Q: What does harmonic transition-state theory on rev-vdW-DF2 give for CH₂CHCH* dissociation to CHCHCH* + H* at the (111) surface of nickel (remark: this method missed its lab check on barriers)?
A: The log10 kf(200 °C) in s⁻¹ is 9.5, the log10 kf(300 °C) in s⁻¹ is 10.2, the log10 kf(400 °C) in s⁻¹ is 10.6 and the common logarithm of the rate constant of the back reaction in s⁻¹ per site, at 300 °C and unit coverages is 8.2.

Q: What does DFT-PBEsol give for the band of the bend of OH bonded to two Al (mixed with the bend of OH bonded to two Al and Hf; the higher in wavenumber of 2 such; 5 modes per cell) at the reacting site after the step O-H* + HfI4 → O-HfI3* + HI on hydroxylated α-Al2O3(0001), with 15.3 bridging OH per nm² (1.4 nm² cell) (remark: such values missed their lab check in r2SCAN+rVV10; the product may have lower forms)?
A: The intensity-weighted band centre (harmonic) is 870 cm-1.